We ran r2SCAN on a S dopant on a Cl site in Cu₂Te₂O₅Cl₂ (space group #81) (12.5% S) (remark: not the ground state) and found that its total magnetic moment per cell is 7 μB and its maximum local spin moment is 0.661 μB.

When a neutral Mo vacancy (next to 1 S and 5 Se) in a sheet of Mo₃S₂Se₄ (27-atom cell) is calculated with HSE06 (remark: doubtful), the electron affinity (EA) is 4.83 eV.

When a Cd dopant on a Zn site (next to 8 Sc and 6 Zn) in Sc₅FeZn₄ (space group #123) (1 in 16) is calculated with r2SCAN, the energy of substitution is 0.33 eV.

When the Fe₆PtPdNi₂(110) surface (space group #99) (7.5 Å film) is calculated with HSE06, the computed E_gap is 0.00 eV.

We ran LDA on TiMo₃Ga₂C₂ (space group #156) and found that its density of states N(E) averaged over approximately E_F ± 0.2 eV is 0.467 states/eV per atom.

We ran PBEsol on a Nb dopant on a Ti site (3-fold site) in WTiC₂ (space group #157) (1 in 9) and found that its density of states N(E) averaged over approximately E_F ± 0.4 eV is 0.466 states/eV per atom.

We ran PBEsol on an O dopant on a N site in Ti₄N₂AsSb (space group #187) (1 in 8) and found that its density of states N(E) averaged over approximately E_F ± 0.4 eV is 0.521 states/eV per atom.

When Na₂LiTaS₄ (space group #111) is calculated with HSE06, the computed maximum bandgap in the neighbourhood of the Fermi energy is 4.204 eV and the computed HOMO-LUMO energy gap ΔE_HL is 4.204 eV.

We ran BLYP on the InGa₄AlSb₆(010) surface (space group #8) (19.6 Å film) (remark: doubtful: it includes the strain energy of another functional's geometry) and found that its E_surf is 0.21 J/m^2.

We ran rVV10 on a Ba dopant on a La site in monoclinic lanthanum niobate (1 in 4) (remark: doubtful: the moment doesn't fit the electron count, so bands are partly filled on this k-mesh) and found that its total magnetic moment per cell is 0.752 μB and its maximum local spin moment is 0.064 μB.

When the WAlO₄(100) surface (space group #65) (9.5 Å film) is calculated with HSE06, the density of states N(E) averaged over approximately E_F ± 0.2 eV is 0.129 states/eV per atom.

When a Sn dopant on a Si site (6-fold site) in HfGe₂Si₃N₈ (space group #12) (1 in 6) is calculated with HSE06 (remark: doubtful: it includes the strain energy of another functional's geometry), the energy of substitution is 3.26 eV.

When AlGaTeSe₄ (space group #82) is calculated with PBEsol, the static ε_r is 17.8.

We ran r2SCAN on the HfAuN(100) surface (space group #139) (7.7 Å film) and found that its mean NN distance is 2.270 Å, its vertical distance between the film's topmost and bottommost nuclei is 6.182 Å and its shortest interatomic distance is 1.997 Å.

We ran LDA on Y₃Ge₂Si₂ (space group #12) (remark: doubtful: it includes the strain energy of another functional's geometry) and found that its E_form is -0.82 eV/atom.

When a neutral Hf vacancy in Hf₂SnGeO₈ (space group #12) (36-atom cell, from the pure elements) is calculated with BLYP (remark: doubtful: it includes the strain energy of another functional's geometry), the ΔE_f is 16.06 eV.